## alpha-aluminum oxide in No. 167, pair made of a Ge substitutional on Al and a C substitutional on O (Ge_Al–C_O), charge state 0, total spin 1/2, approximate point group C1
PBEsol on HSE06 geometries results
net spin on all the Al atoms: 0.08 electrons
net spin on all the C atoms: 0.70 electrons
net spin on all the Ge atoms: 0.01 electrons
net spin on all the O atoms: 0.20 electrons

## 2H-aluminum nitride, pair made of a missing N atom and an Y substitutional on Al (V_N–Y_Al), net charge -1, S = 1 spin state, roughly Cs-symmetric
PBEsol on HSE06 geometries results
remark: the ground state is unsure
net spin on all the Al atoms: 1.02 electrons
net spin on all the N atoms: 0.51 electrons
net spin on all the Y atoms: 0.47 electrons